r2SCAN+rVV10 gives CaLa4As5 [Immm] an absorption cross section per particle volume (C_abs/V) for a small sphere immersed in water, 400 to 700 nm of 12 μm²/μm³ and an absorption cross section per particle volume (C_abs/V) for a small sphere immersed in water, 700 to 1350 nm of 8.8 μm²/μm³.